Calculated properties

r2SCAN run on NbAl3 [I4/mmm, No. 139], D0₂₂ structure, equibiaxial tension in (110), normal direction relaxed finished: change in volume when biaxially strained by 0.8% = 1.4 %, change in volume when biaxially strained by 2% = 3.5 %, change in volume when biaxially strained by 4% = 7.2 %, change in volume when biaxially strained by 6% = 11.0 %, change in volume when biaxially strained by 8% = 14.8 %, change in volume when biaxially strained by 10% = 18.7 %
r2SCAN run on Ag [Fm-3m, No. 225], pure shear stress on the (110) plane in the [001] direction (remark: past the first instability in r2SCAN) finished: shear-induced dilatation at 17.5% shear strain = 2.5 %, shear-induced dilatation at 21% shear strain = 3.6 %, shear-induced dilatation at 23% shear strain = 4.1 %, shear-induced dilatation at 24.5% shear strain = 4.6 %, shear-induced dilatation at 26.2% shear strain = 5.1 %, shear-induced dilatation at 28% shear strain = 5.6 %
r2SCAN run on ZrO2 [P21/c], baddeleyite structure, axes a < b < c, β = 99°, in shear on (110) along [001], other stresses relaxed finished: shear-induced dilatation at 1.4% shear strain = -0.1 %, shear-induced dilatation at 3.5% shear strain = -0.3 %, shear-induced dilatation at 7% shear strain = -0.5 %, shear-induced dilatation at 8.8% shear strain = -0.6 %, shear-induced dilatation at 10.5% shear strain = -0.7 %, shear-induced dilatation at 12.2% shear strain = -0.8 %
r2SCAN run on Al3Sc [Pm-3m, No. 221], L1₂, sheared along [110] on (001), normal and other shear stresses relaxed (remark: past the first instability in r2SCAN) finished: shear-induced dilatation at 24.5% shear strain = 5.8 %, shear-induced dilatation at 28% shear strain = 7.1 %, shear-induced dilatation at 31.5% shear strain = 8.5 %, shear-induced dilatation at 35% shear strain = 9.9 %
r2SCAN run on VN [Fm-3m, No. 225], pure shear stress on the (111) plane in the [11-2] direction (remark: in r2SCAN the structure is unstable, or nearly so, even before it's strained) finished: shear-induced dilatation at 1.4% shear strain = 0.0 %, shear-induced dilatation at 3.5% shear strain = 0.1 %, shear-induced dilatation at 7% shear strain = 0.3 %, shear-induced dilatation at 10.5% shear strain = 0.6 %, shear-induced dilatation at 14% shear strain = 0.9 %, shear-induced dilatation at 17.5% shear strain = 1.4 %
r2SCAN run on CrSi2 [P6222, No. 180], C40-type, [2-1-10] tensile loading, transverse and shear stresses relaxed finished: dilatation at 15% applied strain in tension = 11.0 %, dilatation at 17.5% applied strain in tension = 12.7 %, dilatation at 20% applied strain in tension = 14.3 %, dilatation at 22.5% applied strain in tension = 15.8 %
PBEsol run on Co [P63/mmc, No. 194], tensile loading in the [10-11] direction, uniaxial stress state finished: dilatation at 8.8% applied strain in tension = 0.6 %, dilatation at 10% applied strain in tension = -0.1 %
r2SCAN run on PtAl2 [Fm-3m, No. 225], fluorite structure, uniaxial tension along [211], all other stress components relaxed (remark: past the first instability in r2SCAN) finished: dilatation at 7.5% applied strain in tension = 1.7 %, dilatation at 8.1% applied strain in tension = 1.7 %, dilatation at 8.8% applied strain in tension = 1.4 %, dilatation at 10% applied strain in tension = -1.3 %